DFT results

Crystal, Case, Functional, Remark, Relaxation volume of the defect with charge 0 [Å^3], Slope of the defect formation energy versus biaxial strain in the (001) plane (tensile positive) for charge state 0 [meV/%], "Strain derivative of the defect formation energy under uniaxial tension along [100], charge state 0 [meV/%]"
β-gallium(III) oxide, "In incorporated on the Ga sublattice paired with an O vacancy, in its lowest form at each charge", DD-r²SCAN, not checked against measurements, 3.2, -6, -43